Computed values

Task: estimate the optB88-vdW on rev-vdW-DF2 geometries result for an ordered monolayer of the alcohol C4H10O (R-OH → RO* + ½ H2, R = butyl) on bare W(110) (3.54 molecules per nm², 1 per cell) (remark: not checked against measurements; noisy by about 0.05 eV).
Answer: substrate workfunction (WF) before SAM deposition 5.06 eV

Q: What does optB88-vdW on rev-vdW-DF2 geometries give for an ordered monolayer of the phosphonic acid C18H39O3P (R-PO(OH)2 → RPO3* + H2, R = octadecyl) on clean Cu(111) (areal density 4.55 nm⁻², 1-molecule supercell) (remark: not checked against measurements; noisy by about 0.05 eV)?
A: The substrate workfunction (WF) before SAM deposition is 5.07 eV.